DFT results

Within rev-vdW-DF2, Hf1 S4 Sn1 (space group C2/m, monoclinic) is found to have a volume of 22.7 Å³/atom.
Within LAK, Bi2 Ca1 O6 (space group P-31m, trigonal) is found to have an E_form of -1.52 eV per atom.